DFT results

[r2SCAN+rVV10] cristobalite-like germanium(IV) selenide (I-42d), N interstitial (N_{i}) (remark: this charge state isn't settled): dNN(N–Ge) at q = -3 = 1.88 Å